First-principles data

orthorhombic ordered AlP₀.₂As₀.₈ [Imm2]; GGA-PBEsol; bulk modulus: 75 GPa
rhombohedral Al₄BAs₄Sb [R3m]; PET-MAD-S 1.6 (machine-learned potential); bulk modulus: 70 GPa
tetragonal Nb₇Ti [I4/mmm]; HSEsol; bulk modulus: 179 GPa
NaCl-type indium arsenide, at 1 GPa; vdW-DF3-opt2; bulk modulus: 70 GPa; vs experiment: InAs (rock-salt, Fm-3m): bulk modulus = 40.6 GPa (high-pressure phase, extrapolated to zero pressure, EDXD)